Computed values

With r2SCAN+rVV10, we obtain for a top Hf atom (originally bonded to 6 F) carrying 1 py (py = pyridine) on amorphous HfOF2 (1.39 nm² cell) (remark: a state may be metastable; one site of one small amorphous model) a Bader charge q of the hafnium atom of 2.88 e, a total Bader charge on the ligands of 0.15 e, a distance the Hf atom is displaced outwards of 0.20 Å, a length of the shortest bond between Hf and a surface atom of 2.07 Å and a number of remaining Hf–surface bonds of 5.